RPBE//rev-vdW-DF2 gives Ru(cyclo[CCHCHCHCHCH])(chd) adsorbed on Ru(0001) precovered with 1.3 C6H6 per nm² (1.59 nm² cell, chd: 1,3-cyclohexadiene) (remark: the same calculation in rev-vdW-DF2 missed its lab check on clean surfaces) a ΔEf (vs. Ru(s), CH4(g), H2(g)) of 15.09 eV and an E_ads − E_ads(clean surface), positive if weaker of 0.84 eV.
r²SCAN+rVV10 predicts that the polar Pca2₁ phase of HfO2 with 6.25 cat.% Al and compensating vacancies on 1.56% of O sites ((111) film at 0% biaxial strain, one quasi-random Hf30Al2O63 cell, uniform polarization reversal with the polar and spacer layers swapping roles) (remark: not checked against measurements; another path to the same state is lower) has a polarisation switching barrier of 61.7 meV per formula unit.
ωB97M-V//ωB97X-D3(BJ) predicts that gaseous SO2H2 (name: dihydridodioxosulfur) has an IP_vert of 12.14 eV.
ωB97X-D3(BJ) gives the reactant complex of the gas-phase ligand exchange MoOCl3 + AlI3 → MoOCl2I + AlClI2 (doublet) an Al–Cl separation for the bond created by the reaction of 4.37 angstrom and an Al–Cl Mayer BO (bond made in the reaction) of 0.00.
harmonic transition-state theory on rev-vdW-DF2 gives the reaction Al(CH3CH(CH2)CH3)3I* + ScI2* → Al(CH3CH(CH2)CH3)2I* + Sc(CH3CH(CH2)CH3)I2* on Al/Sc-terminated Al3Sc(111) (remark: this method missed its lab check on barriers; an adsorbate has partly split; the saddle is only one stage's, and another may be higher; the barrier may be too low, as DFT didn't follow the whole path; DFT didn't follow the whole path) a log10 of the site-normalized forward rate constant in s⁻¹ at unit coverages, 200 °C of 9.8, a log10 of the site-normalized forward rate constant in s⁻¹ at unit coverages, 300 °C of 10.2, a log10 of the site-normalized forward rate constant in s⁻¹ at unit coverages, 400 °C of 10.6 and a 300 °C reverse rate constant per site at unit coverages, log10(k/s⁻¹) of 2.3.
r²SCAN ΔSCF gives the Sc_i defect in Si (charge +3, atom: Si with 4 Si at 2.33 to 2.47 Å and 1 Sc at 2.54 Å, 2.5 Å from the defect) (remark: such values missed their lab check; one k-point can split like atoms by about 0.3 eV; the frozen core may make Si's shifts 10 to 20% too large) a Si 2p core-level shift (CLS) referenced to the ideal bulk crystal of 1.43 eV, a Si 2p initial-state CLS vs. defect-free bulk of 1.53 eV and a final-state contribution to the Si 2p core-level shift relative to the perfect crystal of -0.10 eV.
r²SCAN+rVV10 with PBEsol's Born charges and ε∞ predicts that rutile-phase TiO2 ((111) film at -1% biaxial strain, space group C2/m, the ideal rutile cell's axes a ≤ b, single domain at 0 K and fixed strain) (remark: this method missed its lab check; functionals disagree over twofold along one direction; undoped rutile TiO2 comes out much too soft) has an isotropic average of the static dielectric tensor of 251, an out-of-plane static dielectric constant of 382, a static dielectric constant ε0 in the a direction of 218, a zero-frequency dielectric constant for E ∥ b of 218 and a c-axis static κ of 315.
r²SCAN+rVV10 gives polar orthorhombic (Pca21) HfO2 with Ga on 12.5% of the cation sites and Nb on 12.5% of the cation sites (stress-free, one quasi-random Hf24Ga4Nb4O64 cell, uniform polarization reversal with the polar and spacer layers swapping roles) (remark: not checked against measurements) a polarisation switching barrier of 30.7 meV per formula unit, a total energy change on polarization reversal with the dopant configuration frozen of 12.0 meV per formula unit and a switched charge density along c divided by two (Ps) of 43.8 μC/cm2.
HSE06 gives an O atom (bonded to 2 Hf at 2.03 to 2.17 Å and 1 Zr at 2.16 Å; 5.7 Å into the orthorhombic Hf0.5Zr0.5O2 from the interface) in a stack of orthorhombic Hf0.5Zr0.5O2(100) on amorphous SiO2 (remark: one small model of the interface; the alloy is an ordered stand-in) an O IAO charge (ground state) of -0.80 e.
HSE06 on r²SCAN geometries gives a Zn atom (neighbours O at 1.93, 1.98, 2.09 and 2.17 Å; nearest metal In at 3.07 Å; 3.97 Å from the defect) at an O vacancy (charge +1; the missing O was bonded to 2 In, 1 Ga and 1 Zn; nearest metals Zn at 1.8 Å, In at 2.0 Å, Ga at 2.1 Å, In at 3.1 Å and Ga at 3.6 Å) in a-InGaZnO4 cooled at a rate of 3 × 10¹² K/s (remark: a learned potential made the glass; it may ionize in a larger cell; this form is never the stable one in HSE06) a s-orbital spin population in the atom's PAW sphere of 0.006 electrons, an α minus β p-electron population in the atom's PAW sphere of 0.003 electrons and a d spin density integrated over the atom's PAW sphere of 0.000 electrons.
r²SCAN-D4//ωB97X-D3(BJ) predicts that gaseous SnHMe3 (name: hydridotrimethyltin) (remark: not checked against measurements) has an IP_vert of 9.49 eV and an adiabatic ionisation energy of 8.65 eV.
transition-state theory on r²SCAN+rVV10 gives the reaction MoOCl4 → MoOCl3* + Cl* at a full inhibitor layer of acetic acid (bound by AcOH → C2H3O* + O* + ½ H2; 3.9 per nm²) on Mo(110) (clean surface) (1.54 nm² cell, gas at 10 Pa) (remark: not checked against measurements; from a constrained structure, not a true saddle; with estimated vibrations) a log10 of the reaction probability per impingement at T = 400 °C of 0.0.